First-principles data

| compound | space group | system | functional | remark | change in rigid work of separation per F atom relative to the pure crystal [eV] | theoretical cohesive strength for rigid-block separation [GPa] | change in peak cohesive stress (σ_max − σ_max,pure)/σ_max,pure [%] |
|---|---|---|---|---|---|---|---|
| Si | Fd-3m | (111) cleavage with F occupying interstitial sites on the fracture plane, 1 F per 4 primitive in-plane unit cells (planar density 1.95 × 10¹⁴ cm⁻²), electrically neutral cell, fracture plane between layers initially 2.36 Å apart | r2SCAN | not checked against measurements | -2.47 | 17.3 | -22.3 |